First-principles data

DD-PBE0 on HSE06 geometries predicts that the Ag_i defect in monoclinic HfO2 (space group #14) (charge +2, spin 1/2, about Ci symmetry, nucleus: Hf with 7 O at 2.04 to 2.22 Å, 2.99 Å from the atom with the most spin, mean of 2 alike) has a N↑ − N↓ in the atom's Voronoi cell of -0.006 electrons.

PBEsol on HSE06 geometries predicts that the O_C-Ti_Si complex in 4H-SiC (4H polytype, charge -1, spin 1/2, on the hexagonal site of C and the quasi-cubic site of Si, about Cs symmetry, nucleus: Ti with 1 O at 2.04 Å, 3 C at 2.07 to 2.30 Å and 1 Si at 2.61 Å, part of the defect and with the most spin) has a N↑ − N↓ in the atom's Voronoi cell of 0.646 electrons.